HSE06 hybrid DFT run on monoclinic hafnium zirconate (HfZrO₄) [Pc, no. 7], nitrogen interstitial, polar orthorhombic phase, Hf and Zr in alternate (001) planes, charge +2, spin 1/2, about C1 symmetry, nucleus: Zr with 6 O at 2.06 to 2.25 Å and 1 N at 2.16 Å, 2.16 Å from the atom with the most spin (remark: the isotropic part is numerically unsure by about 3 MHz; the isotropic part lacks core polarization) finished: ⁹¹Zr Fermi contact term A_iso = 5.66 MHz
HSE06-D3(BJ)//r2SCAN+rVV10 run on clean Si0.75Ge0.25(001)-2×1, strained to the lattice of Si (−1.0%), reaction SiH3CH3(g) → SiH2CH3* + H* (dissociative adsorption) at the two atoms of one dimer (bare Si and bare Si), 2.36 nm² cell (remark: r2SCAN+rVV10 missed its lab check on barriers; one random arrangement of the alloy) finished: activation barrier relative to the adsorbed state = 0.46 eV, saddle-point energy relative to the separated reactants = -0.33 eV, reverse barrier = 2.03 eV, overall barrier height, largest energy difference between any state and a later, higher one = 0.46 eV
LAK on r2SCAN geometries run on a-InGaZnO₄ at a low density of 4.75 g/cm³, O atom (bonded to 1 Ga and 2 Zn; 3.45 Å from the defect) at an O vacancy holding two H (charge +2; as one H on metal and a hydroxyl; the missing O was bonded to 2 In and 1 Ga; nearest metals Ga at 1.7 Å, In at 2.0 Å, In at 2.3 Å, In at 3.6 Å and Zn at 4.6 Å) (remark: such values missed their lab check; a learned potential made the glass) finished: oxygen-17 quadrupolar coupling C_Q = 4.93 MHz
HSE06-D3//r2SCAN+rVV10 run on pyrrole adsorbed on Si(100)-(2×1), with one OH and one H on each dimer, and every OH on the same side of the row, not dissociated, surface concentration 0.85E14 cm-2 (remark: not checked against measurements) finished: E_ads (negative for stable adsorption) = -0.64 eV
PBE0-D3(BJ) on r2SCAN+rVV10 geometries run on amorphous Hf2Si2O5N2, reaction Hf-O + H2O → Hf-OH + H-O of one molecule with one Hf-O bond, at one 2.21 Å bond picked for a low transition state, with the attacked Hf bonded to 6 O, and the leaving O to 3 Hf at angles of 99° and 137° to the bond (remark: a learned potential made the glass) finished: theoretical electronic gap of the cell at k = 0 before the gas molecule enters = 4.85 eV, theoretical Eg(Γ) of the cell in the reactant complex = 4.91 eV
r2SCAN meta-GGA run on amorphous In-Ga-Zn-O (In:Ga:Zn = 2:1:2), Zn atom (bonded to 4 O; 2.76 Å from the defect) at an O vacancy holding two H (charge +2; as one H on metal and a hydroxyl; the missing O was bonded to 3 In and 1 Ga; nearest metals Ga at 1.8 Å, In at 2.3 Å, In at 2.5 Å, In at 2.5 Å and Ga at 3.6 Å) (remark: such values missed their lab check; a learned potential made the glass) finished: ⁶⁷Zn quadrupole coupling C_Q (eQV_zz/h) = 17.1 MHz, quadrupolar asymmetry = 0.77
HSE06 + Boltzmann transport with a constant mean free path run on orthorhombic Nb₇B₆C₃ [Cmmm, no. 65], r2SCAN-optimized geometry with lattice parameters a < c < b (remark: not checked against measurements) finished: orbital MR (B ⊥ I, Bλ = 100 T nm, three-axis average) = 5.8 %, orbital MR (B ⊥ I, Bλ = 1000 T nm, three-axis average) = 120 %, orbital Δρ∥/ρ0 averaged over three axes at Bℓ = 100 T·nm = 2.8 %, orbital Δρ∥/ρ0 averaged over three axes at Bℓ = 1000 T·nm = 31 %
r2SCAN meta-GGA run on 4H-carborundum [P6₃mc, no. 186], Hᵢ diffusion, path: the lowest for long-range travel within one plane, charge +1 (remark: a rival form or path lies close; not checked against measurements) finished: lowest principal value of the elastic dipole difference, saddle point minus orientation-averaged ground state (positive = expansive) = -6.0 eV, middle principal value of the elastic dipole difference between the transition state and the orientational average of the ground state, positive for expansion = 0.4 eV, highest principal value of the activation elastic dipole tensor (saddle point minus orientation-averaged ground state, positive for expansion) = 2.3 eV
rev-vdW-DF2 run on surface reaction hfac(ads) + N₂H₄(ads) → Hhfac(ads) + NH₂NH(ads) on Cu(111), Hhfac: hexafluoroacetylacetone (enol), hfac: hexafluoroacetylacetonate (remark: this method missed its lab check; a lower minimum lies just before the saddle) finished: activation energy Ea (reference: reactants adsorbed separately) = 0.37 eV
PBEsol ΔSCF on r2SCAN geometries run on stack of HfO₂ (monoclinic, (010) orientation) between TiN(001) electrodes with its oxygen content raised by 7.5 atoms/nm², Hf atom (bonded to 7 O at 2.01 to 2.81 Å; 3.1 Å into the monoclinic HfO2(010) from the electrode's outer plane) in a stack (remark: atoms' shifts narrowly missed their lab check; one small model of the interface; the shift's zero is unsure by a few tenths of an eV; the frozen core made Hf's shifts 21% too large in test molecules) finished: Hf 4f BE shift (reference: mean peak position in monoclinic HfO₂(010), 3–5.5 Å from the metal) = -0.06 eV, initial-state contribution to the Hf 4f core-level shift relative to the mean line position 3 to 5.5 Å from the metal in monoclinic HfO₂(010) = -0.03 eV, contribution of final-state effects to the hafnium 4f core-level shift, measured from the mean line of atoms lying 3 to 5.5 Å from the metal in monoclinic HfO₂(010) = -0.03 eV
transition-state theory on optB88-vdW//r2SCAN+rVV10 run on bare (0001) face of ruthenium, bis(ethylcyclopentadienyl)ruthenium adsorbed on a full inhibitor layer of methoxytrimethylsilane (bound by SiMe3(OMe) → SiC4H11O* + ½ H2; 2.5 per nm²), less one molecule per cell,, cell footprint 1.57 nm², gas pressure set to 10 Pa (remark: not checked against measurements; with estimated vibrations) finished: log10 of the equilibrium site occupancy (fraction of sites) by the intact molecule at 250 °C, neglecting reactions = -4.9
scalar-relativistic PBE0 run on isolated neutral H–Sr diatomic system, pair energy minus the sum of the isolated-atom energies, lowest state found (remark: not checked against measurements) finished: pair interaction energy at an interatomic distance of 1.2 Å = 4.926 eV, pair interaction energy at an interatomic distance of 1.3 Å = 2.886 eV, pair interaction energy at an interatomic distance of 1.4 Å = 1.391 eV, pair interaction energy at an interatomic distance of 1.5 Å = 0.298 eV, pair interaction energy at an interatomic distance of 1.6 Å = -0.490 eV
DFT-LDA run on wurtzite AlN with 16.7% Mg and 16.7% Si on the cation sublattice, zero pressure, one Al₃₂Mg₈Si₈N₄₈ SQS (remark: the same calculation in HSE06 missed its lab check) finished: theoretical band gap Eg (counting any defect levels) = 3.1 eV
PBEsol at r2SCAN's lattice run on α-quartz silicon(IV) oxide, complex of a substitutional carbon impurity at the silicon site and a substitutional nitrogen impurity at the oxygen site, charge -1, C1 symmetry, local vibrational mode: the 3rd highest of 4, in a phonon gap (remark: its lab check passed, but had no case like this; the structure may be metastable in r2SCAN) finished: ν_harm = 957 cm⁻¹
ωB97M-V//ωB97X-D3(BJ) run on gaseous Co(CO)3, name: tricarbonylcobalt (remark: not checked against measurements; unsure, as CCSD(T) disagrees; the double hybrid and the other functionals disagree) finished: vertical electron affinity = 0.94 eV, adiabatic electron affinity = 1.27 eV, E(neutral) − E(anion) at the anion's equilibrium geometry = 1.77 eV
harmonic transition-state theory on rev-vdW-DF2 run on reaction Rh(hfac)* + O* → Rh* + CF3C(O)2CHC(CF3)O* on Rh(111), hfac: hexafluoroacetylacetonate (remark: this method missed its lab check on barriers; the saddle is only one stage's, and another may be higher; DFT didn't follow the whole path) finished: log10(kf/s⁻¹) at 200 °C, per site at unit coverages = -3.0, log10(kf/s⁻¹) at 300 °C, per site at unit coverages = -0.3, log10(kf/s⁻¹) at 400 °C, per site at unit coverages = 1.7, base-10 logarithm of the per-site reverse rate constant in s⁻¹ at 300 °C and unit coverages = 8.4
B2GP-PLYP-D3(BJ)//ωB97X-D3(BJ) run on gas-phase formation of the bare Hf⁺ ion via e⁻ + Hf(NH₃) → Hf⁺ + NH₃ + 2e⁻ (remark: not checked against measurements; an atom's spin-orbit lowering may be too small) finished: thermochemical reaction threshold ΔE(0 K) = 7.10 eV
r2SCAN meta-GGA run on Cl at the asymmetric 31° grain boundary (-5 -3 4)/(-3 2 1) in θ-CuAl2, lowest-energy configuration found, 3.63 solute atoms/nm² (remark: not checked against measurements; the solute changed the boundary's structure) finished: total segregation energy divided by the number of solute atoms (from the most stable site in bulk CuAl₂, negative if bound) = -2.02 eV
rev-vdW-DF2 on r2SCAN+rVV10 geometries run on amorphous Si₄O₅N₂ network, one HCl molecule, closest guest–host pair H···O at 2.05 Å, in one cell's bottleneck, bounded by a ring of 7 Si, 1 N and 6 O and centred 2.02 Å from the nearest atom of the glass without the guest (remark: not checked against measurements; a learned potential made the glass; for the intact gas, which may also react with the glass) finished: energy barrier for permeation from the gas phase to the highest saddle point on the most favourable path through the glass = 2.82 eV, diffusion energy barrier ΔE_diff (top of the easiest pathway through the glass, with the lowest-energy site as zero) = 3.26 eV
r2SCAN+rVV10 with PBEsol's Born charges and ε∞ run on Ruddlesden-Popper phase Sr₄Ti₃O₁₀, (001) film at +1% biaxial strain, space group Fmm2, the ideal Ruddlesden-Popper cell's axes a ≤ b, single domain at 0 K and fixed strain (remark: this method missed its lab check; functionals disagree on whether it's polar; the cell is polar, so this may be a frozen ferroelectric's response) finished: smallest principal value of the zero-frequency dielectric tensor = 33.6, intermediate principal static relative permittivity = 244, highest principal value of the static permittivity tensor = 449
PBEsol on r2SCAN+rVV10 geometries run on free-standing α-Al₂O₃(01-12) slab (corundum, R-3c) with 8 cation layers, planes indexed using lattice constants 4.8, 4.8, 13.0 Å, after adsorption of 2 H₂O on each face of the 24 Å² cell (remark: not checked against measurements) finished: energy with respect to the bulk α phase (corundum, R-3c) and gas-phase H₂O at 0 K = -83.6 meV per cation
scalar-relativistic MP2 run on isolated neutral Ti–In diatomic system, head-on approach along the lowest potential curve found, at the stated c.m. energy (remark: not checked against measurements) finished: internuclear separation at closest approach for E = 1 eV = 2.157 Å, internuclear separation at closest approach for E = 3 eV = 1.970 Å, internuclear separation at closest approach for E = 10 eV = 1.701 Å, internuclear separation at closest approach for E = 30 eV = 1.407 Å, internuclear separation at closest approach for E = 100 eV = 1.099 Å, internuclear separation at closest approach for E = 300 eV = 0.836 Å
rev-vdW-DF2 on r2SCAN+rVV10 geometries run on one Hf atom on free-standing monolayer 1H-WS2 with two neighbouring S vacancies in the upper face (remark: the same calculation in r2SCAN+rVV10 missed its lab check) finished: binding energy at the global-minimum site with respect to the free atom, positive if bound = 6.33 eV, ETS (through-sheet penetration, free atom = 0) = -1.80 eV, energy change from an adatom on the pristine sheet to the most stable site = -4.31 eV, energy relative to an adatom on the pristine sheet at the transition state for passing through = 0.22 eV
RPBE//rev-vdW-DF2 run on elementary step CCHCH₂CHCCH₂CH₂CO* + * → CCHCH₂CHCCHCH₂CO* + H* on Ir(111) (remark: not checked against measurements) finished: reaction energy at infinite separation of the adsorbed species = 0.04 eV
r2SCAN with semicore states run on amorphous In-Ga-Zn-O (In:Ga:Zn = 5:1:3), O atom (bonded to 3 In and 1 Zn at 2.07 to 2.18 Å), melt-quench model no. 4, without defects (remark: such values missed their lab check; a learned potential made the glass; the sign means little, as η is near 1) finished: oxygen-17 quadrupolar coupling C_Q = -2.18 MHz
rev-vdW-DF2 run on SiH₂Br(a) → SiH₂(a) + Br(a) on the Si-terminated (112) face of the tetragonal polymorph of WSi₂ finished: Si–Br distance in the transition state, breaking bond = 2.56 Å, imaginary frequency of the transition state (magnitude, rigid slab) = 42 cm⁻¹, net Bader charge of the adsorbate at the transition state = -0.28 e, ZPE(TS) − ZPE(reactant state) = -0.02 eV
r2SCAN meta-GGA run on amorphous In-Ga oxide (In:Ga = 1:5), Ga atom (bonded to 4 O; 2.96 Å from the defect) at an O vacancy holding two H (charge 0; as two H on metals; the missing O was bonded to 3 Ga; nearest metals Ga at 2.0 Å, Ga at 2.0 Å, Ga at 2.5 Å, Ga at 3.2 Å and Ga at 3.6 Å) (remark: such values missed their lab check; a learned potential made the glass) finished: C_Q(⁷¹Ga) = 14.2 MHz, quadrupolar asymmetry = 0.85
PBEsol ΔSCF on r2SCAN+rVV10 geometries run on bare, unpassivated (-111) surface of the monoclinic polymorph of HfO₂, surface Hf atom (bonded to 7 O, and to O of the adsorbate; 1.5 Å below the adsorbate-free surface's top heavy atom) beside reacted H2O2 (split into HO2 (on Hf) and H (on O)), adsorbed at an areal density of 0.76/nm² (remark: its lab check passed, but had no case like this; other products may be lower; less sure for a transition metal in a compound) finished: Hf 4f7/2 binding energy shift relative to the substrate peak = 0.15 eV
LAK on r2SCAN geometries run on amorphous In-Ga-Zn oxide (In:Ga:Zn = 1:3:6), O atom (bonded to 2 Ga and 1 Zn; 3.11 Å from the defect) at an O vacancy holding one H (charge -1; as H on metal; the missing O was bonded to 2 Ga and 1 Zn; nearest metals Ga at 1.8 Å, Zn at 2.0 Å, Ga at 2.4 Å, Zn at 2.5 Å and Zn at 3.1 Å) (remark: such values missed their lab check; a learned potential made the glass; it may ionize in a larger cell; metals trap two of the electrons, and in HSE06 such forms are almost never as stable as charge +1) finished: oxygen-17 quadrupolar coupling C_Q = 4.80 MHz
transition-state theory on r2SCAN+rVV10 run on bare (110) face of tungsten, reaction Ru(EtCp)2 → C14H17Ru* + H* (by C-H scission; Ru(EtCp)2 = bis(ethylcyclopentadienyl)ruthenium) at a full inhibitor layer of butanethiol (bound by BuSH → C4H9* + S* + ½ H2; 2.7 per nm²), less one molecule per cell,, cell footprint 1.48 nm², gas pressure set to 10 Pa (remark: not checked against measurements; a spectator ligand has slipped on or left its metal; no path to this product was searched; with estimated vibrations) finished: log10 of the backward rate constant (s⁻¹) at 250 °C = 0.2
PBEsol on HSE06+D3(BJ) geometries run on amorphous Al2O3 on monolayer MoS2, O dangling bond (backed by two Al) with added H (charge 0; 1.7 Å into the amorphous Al2O3 from the interface; nearest its centre are H at 0.5 Å, O at 0.5 Å and Al at 2.2 Å) in a stack (remark: atoms' shifts narrowly missed their lab check; one small model of the interface; includes a wider rearrangement of the stack) finished: initial-state O 1s XPS shift produced by the defect at a single atomic site 3.1 Å from its center = -2.00 eV, initial-state O 1s XPS shift produced by the defect at a single atomic site 3.2 Å from its center = -0.20 eV, initial-state Al 2p XPS shift produced by the defect at a single atomic site 3.3 Å from its center = -0.86 eV, initial-state O 1s XPS shift produced by the defect at a single atomic site 3.3 Å from its center = -0.02 eV, initial-state S 2p XPS shift produced by the defect at a single atomic site 3.3 Å from its center = -0.10 eV, initial-state Al 2p XPS shift produced by the defect at a single atomic site 3.5 Å from its center = -0.01 eV
detailed balance with unit sticking on RPBE//rev-vdW-DF2 run on NH₃ adsorbed on RhAl(110) exposing both Al and Rh atoms (remark: the same calculation in rev-vdW-DF2 missed its lab check on binding energies) finished: log10 k_des (s⁻¹) at 200 °C = 11.6, log10 k_des (s⁻¹) at 300 °C = 12.2, log10 k_des (s⁻¹) at 400 °C = 12.6